Computed values

| Formula | Symmetry | Case | Functional | Remark | Result |
|---|---|---|---|---|---|
| cubic SrTiO3 | Pm-3m | nickel at an interstitial site, each chemical potential set to the energy per atom of the pure element | HSE | a lower state may be missing; a hybrid suits this metal reservoir poorly; not checked against measurements | formation energy with Fermi level in mid gap 0.59 eV; most stable charge with Fermi level in mid gap 2 e; formation energy with Fermi level at valence band top (charge +4) -3.65 eV; formation energy with Fermi level at valence band top (charge +3) -3.31 eV; formation energy with Fermi level at valence band top (charge +2) -2.74 eV; formation energy with Fermi level at valence band top (charge +1) -0.07 eV |
| ZB InAs | - | tantalum at an interstitial site, each chemical potential set to the energy per atom of the pure element | rev-vdW-DF2 with HSE06 band edges | a lower state may be missing; an unsure finite-size correction; not checked against measurements | formation energy with Fermi level in mid gap 2.66 eV; most stable charge with Fermi level in mid gap 4 e |
| rutile TiO2 | P4_2/mnm | titanium-site tantalum, each chemical potential set to the energy per atom of the pure element | HSE | a hybrid suits this metal reservoir poorly; not checked against measurements | formation energy with Fermi level in mid gap -0.67 eV; most stable charge with Fermi level in mid gap 1 e; formation energy with Fermi level at valence band top (charge +1) -2.38 eV; formation energy with Fermi level at valence band top (charge 0) 0.80 eV |
| 2H-MoTe2 | P6_3/mmc | tellurium-site antimony, each chemical potential set to the energy per atom of the pure element | HSE | not checked against measurements | formation energy with Fermi level in mid gap 0.92 eV; most stable charge with Fermi level in mid gap -1 e; formation energy with Fermi level at valence band top (charge 0) 1.32 eV; formation energy with Fermi level at valence band top (charge -1) 1.53 eV |